{"formula": "ordered Sr5.5Ca0.5Si2Se5", "sg": "#11", "xc": "HSE06 hybrid DFT", "calculated minimum vertical gap between the valence and conduction bands [eV]": 1.80, "calculated fundamental gap including spin–orbit effects [eV]": 1.57}
{"formula": "zirconium aluminum nitride Zr2AlN", "sg": "#63", "case": "neutral nitrogen-site vacancy", "xc": "r2SCAN meta-GGA", "change in net spin moment caused by a single vacancy [μ_B]": 0.00}
{"formula": "V3TcMn2", "sg": "Cmmm", "xc": "r2SCAN meta-GGA", "bulk modulus K [GPa]": 125}
{"formula": "Mg-Pd-Ga compound MgPd2Ga", "sg": "#225", "xc": "r2SCAN meta-GGA", "mass per unit volume [g/cm3]": 8.56, "energy relative to the most stable decomposition products [meV per atom]": -8, "E_coh per atom [eV/atom]": 3.90, "electronic DOS g(E_F) [per eV per atom]": 0.37}
{"formula": "tungsten arsenide WAs2", "sg": "#12", "xc": "r2SCAN meta-GGA", "average volume per atom [A^3/atom]": 17.0}
{"formula": "copper gold gallium oxide CuAuGa2O4", "sg": "#187", "xc": "r2SCAN meta-GGA", "average volume per atom [A^3/atom]": 11.5}
{"formula": "GeSeS", "sg": "P21/c", "xc": "DD-RSH-CAM with spin-orbit coupling", "calculated lowest direct band-to-band transition energy minus band gap in DD-RSH-CAM [eV]": 0.34}
{"formula": "bismuth scandium sulfide Bi3ScS6", "sg": "#206", "xc": "r2SCAN+rVV10, with faces that a learned potential relaxed and DFT didn't", "5 nm particle formation energy from slabs optimized with a machine learning potential rather than DFT [eV/atom]": -0.760}
{"formula": "sodium zinc sulfide Na2Zn11S12", "sg": "#164", "xc": "r2SCAN+rVV10", "shear modulus [GPa]": 32, "modulus of elasticity [GPa]": 82}
{"formula": "radium hafnium selenide RaHfSe3", "sg": "#62", "xc": "the study of doping limits (r2SCAN+rVV10, against HSE06's band edges)", "p-type pinning level E_pin − E_VBM [eV]": -0.60, "n-type Fermi-level limit below E_C [eV]": -0.85}
{"formula": "molybdenum rhenium silicide MoReSi4", "sg": "#123", "xc": "r2SCAN meta-GGA", "mass per unit volume [g/cm3]": 8.29, "E_coh per atom [eV/atom]": 5.61, "electronic DOS g(E_F) [per eV per atom]": 0.324}
{"formula": "cobalt gallium antimonide Co5Ga4Sb2", "sg": "#12", "case": "(001) facet", "xc": "r2SCAN meta-GGA", "WF [eV]": 4.44}
{"formula": "scandium indium iodide ScInI6", "sg": "#58", "xc": "r2SCAN meta-GGA", "formation energy from the elements [eV/atom]": -1.00}
{"formula": "Fe-Co-Zn compound Fe9Co4Zn12", "sg": "#139", "xc": "r2SCAN, with faces that a learned potential relaxed and DFT didn't", "5 nm particle formation energy from slabs optimized with a machine learning potential rather than DFT [eV/atom]": 0.158}
{"formula": "CaNi2O2", "sg": "I41/amd", "xc": "r2SCAN meta-GGA", "formation energy from the elements [eV/atom]": -1.45}
{"formula": "Ge2Nb9S6", "sg": "P-62m", "case": "(10-10) surface", "xc": "r2SCAN meta-GGA", "WF [eV]": 4.49}
{"formula": "ordered AlSe0.5S0.5", "sg": "#160", "xc": "r2SCAN meta-GGA", "mass per unit volume [g/cm3]": 2.82, "energy relative to the most stable decomposition products [meV per atom]": 25, "E_coh per atom [eV/atom]": 4.08}
{"formula": "TaBO4", "sg": "#141", "xc": "r2SCAN meta-GGA", "mass per unit volume [g/cm3]": 8.00, "energy relative to the most stable decomposition products [meV per atom]": -68, "E_coh per atom [eV/atom]": 7.18, "measured": "density = 7.86 g/cm³ (behierite)"}
{"formula": "rubidium thorium titanium oxide RbThTi2O6", "sg": "#221", "xc": "r2SCAN meta-GGA", "mass per unit volume [g/cm3]": 6.93, "energy relative to the most stable decomposition products [meV per atom]": 97, "E_coh per atom [eV/atom]": 6.58, "electronic DOS g(E_F) [per eV per atom]": 0.22}
{"formula": "Zr-Mo-Al compound Zr2MoAl3", "sg": "#63", "xc": "r2SCAN meta-GGA", "magnetic moment [μ_B/atom]": 0.00}
{"formula": "strontium bismuth oxide SrBi2O4", "sg": "#135", "xc": "HSE06 hybrid DFT", "calculated minimum vertical gap between the valence and conduction bands [eV]": 3.68}
{"formula": "VS", "sg": "P42/mcm", "xc": "r2SCAN+rVV10", "largest site-resolved magnetic moment [μ_B]": 2.36, "saturation magnetisation μ_0M_s [T]": 0.00, "energy change from FM to the most stable non-FM ordering [meV per magnetic atom]": -199}
{"formula": "(10-1) K3Gd3O5NH surface", "sg": "#12", "xc": "r2SCAN meta-GGA", "surface formation energy [J/m2]": 0.64}
{"formula": "ordered Pt4Ga0.5Al0.5Ge3", "sg": "#6", "xc": "r2SCAN meta-GGA", "calculated electronic band gap [eV]": 0.00}